Simulation summary

Formula  Symmetry  Case  Theory  Lattice thermal conductivity [W/(m K)]  Isotopically pure lattice thermal conductivity [W/(m K)]  Lattice thermal conductivity in 100 nm grains [W/(m K)]  Lattice thermal diffusivity [mm²/s]  Isochoric heat capacity [MJ/(m³ K)]  Heat capacity weighted anharmonic linewidth percent of frequency
BaBi2OSr3  I4mm, no. 107  at 300 K  r2SCAN+rVV10  2.6  2.6  1.8  2.1  1.22  2.5